RuCu8 (space group I4/mmm) by OFR2 (remark: doubtful: it includes the strain energy of another functional's geometry) => formation energy 0.1 eV per atom
C$_8$H$_4$N$_2$Se$_2$ (space group P2$_1$/c), at p = 1.5 GPa by HSE06+D3 => change in volume -10.11 %